Calculated properties

[the study of a defect (r²SCAN, against HSE06's band edges, with one trapped carrier's self-interaction removed)] monoclinic Bi3(Se2O5)(SeO3)3F [P21], point defect As_Se: defect's formation energy in mid-gap, under the growth that favours it = 0.64 eV
[the study of a defect (r²SCAN, against HSE06's band edges, with one trapped carrier's self-interaction removed)] β-silicon carbide, vanadium incorporated on the Si sublattice: defect's formation energy in mid-gap, under the growth that favours it = 2.31 eV
[the study of a defect (r²SCAN, against HSE06's band edges)] tetragonal Al2SiTe [I-42d], point defect Zn_Al: defect's formation energy in mid-gap, under the growth that favours it = 0.74 eV
[the study of a defect (r²SCAN, against HSE06's band edges)] monoclinic CuCdAlS3 [Cm], point defect Co_Al: defect's formation energy in mid-gap, under the growth that favours it = -0.11 eV
[the study of a defect (r²SCAN+rVV10, against HSE06's band edges)] 3R-molybdenum diselenide, point defect F_i: defect's formation energy in mid-gap, under the growth that favours it = 1.61 eV, interstitial's formation energy in mid-gap, from its element = -1.18 eV
[the study of a defect (r²SCAN+rVV10, against HSE06's band edges)] tetragonal ordered CdTe0.5Se0.5 [P-4m2], point defect Bi_Se: defect's formation energy in mid-gap, under the growth that favours it = 1.04 eV
[the study of a defect (r²SCAN, against HSE06's band edges, with one trapped carrier's self-interaction removed)] monoclinic tricalcium disilicate [P21/c], point defect Na_Ca: defect's formation energy in mid-gap, under the growth that favours it = -0.31 eV
[the study of a defect (r²SCAN, against HSE06's band edges)] chalcopyrite CuBSe2, point defect Mn_B: defect's formation energy in mid-gap, under the growth that favours it = 0.06 eV
[the study of a defect (r²SCAN+rVV10, against HSE06's band edges)] indium arsenide, point defect Na_In: defect's formation energy in mid-gap, under the growth that favours it = 2.36 eV
[the study of a defect (r²SCAN+rVV10, against HSE06's band edges)] tetragonal Ba2ZnN2 [I4/mmm], point defect O_N: defect's formation energy in mid-gap, under the growth that favours it = 0.41 eV
[the study of a defect (r²SCAN, against HSE06's band edges, with one trapped carrier's self-interaction removed)] rhombohedral Sr6CaSn(BO3)6 [R-3], point defect Na_i: defect's formation energy in mid-gap, under the growth that favours it = 1.93 eV, interstitial's formation energy in mid-gap, from its element = 0.53 eV
[the study of a defect (r²SCAN, against HSE06's band edges)] monoclinic Be2Si2AsP3 [C2], point defect Ga_Si: defect's formation energy in mid-gap, under the growth that favours it = 0.43 eV, defect's formation energy in mid-gap on its cheapest site, under the growth that favours it = 0.43 eV